First-principles data

Within PBEsol+SOC, U2N2Te (I4/mmm) (+3.6% shear strain between [100] and [001]) is found to have a density of states within about 0.2 eV of the Fermi level of 1.557 states/eV per atom, a largest spin moment on one atom of 1.569 μB and a largest orbital moment on one atom, in size of 1.743 μB.
Within HSE06, bcc Ag (uniaxial strain ε = +2.4% along [001]) is found to have a density of states within about 0.2 eV of the Fermi level of 0.243 states/eV per atom and a mean Fermi velocity of 16.05 10⁵ m/s.
MgScTa (I4mm) was studied in MS2, where its density of states within about 0.2 eV of the Fermi level equals 0.563 states/eV per atom and its mean Fermi velocity equals 2.671 10⁵ m/s.
Within r2SCAN, B2 SnTe (under 8 GPa pressure) is found to have a density of states within about 0.2 eV of the Fermi level of 0.570 states/eV per atom and a mean Fermi velocity of 9.854 10⁵ m/s.
IrAg2Cu2Al5 (Cm) was studied in r²SCAN+rVV10, where its density of states within about 0.2 eV of the Fermi level equals 0.261 states/eV per atom.
Within LDA, Sc3TaCo4 (P4/mmm) (+1% biaxial strain in the (001) plane) is found to have a density of states within about 0.2 eV of the Fermi level of 0.948 states/eV per atom.
Within HSE06, CaZnGa3 (I-4m2) is found to have a density of states within about 0.2 eV of the Fermi level of 0.169 states/eV per atom, a shear modulus (Hill average) of 42.19 GPa, a Young's modulus (Hill average) of 102.3 GPa, an elastic constant C11 of 110.0 GPa, an elastic constant C12 of 26.57 GPa and an elastic constant C13 of 31.16 GPa.
Within LAK, Rb2Sc2Sb2S (I4/mmm) is found to have a density of states within about 0.2 eV of the Fermi level of 0.175 states/eV per atom.
HfAgSi2 (P4/nmm) was studied in rev-vdW-DF2, where its density of states within about 0.2 eV of the Fermi level equals 0.404 states/eV per atom.
Ti2Nb5 (C2/m) (in the Ti2Mo5 lattice) was studied in HSEsol+SOC, where its density of states within about 0.2 eV of the Fermi level equals 1.175 states/eV per atom.
Within r2SCAN, Ag4NiIn3 (P2/m) ((100) plane strained biaxially by +2%) is found to have a density of states within about 0.2 eV of the Fermi level of 0.329 states/eV per atom.
Within PBEsol, PbHgZnTe3 (I4mm) (at 1 GPa) is found to have a density of states within about 0.2 eV of the Fermi level of 0.454 states/eV per atom.
layered perovskite Sr2MoO4 (I4/mmm) (+2.4% shear strain between [110] and [001]) was studied in PBEsol, where its density of states within about 0.2 eV of the Fermi level equals 0.359 states/eV per atom, its energy relative to the unstrained cell equals 1.513 meV/atom and its shear stress equals 1.459 GPa.
Within HSE06, SrPdCuZn (R3m) is found to have a density of states within about 0.2 eV of the Fermi level of 0.349 states/eV per atom and a mean Fermi velocity of 7.854 10⁵ m/s.
MoZrW2C4 (P2/m) was studied in HSE06, where its density of states within about 0.2 eV of the Fermi level equals 0.356 states/eV per atom.
W4Ir3RhCo2 (C2) was studied in optB88-vdW+SOC (remark: doubtful), where its density of states within about 0.2 eV of the Fermi level equals 0.900 states/eV per atom.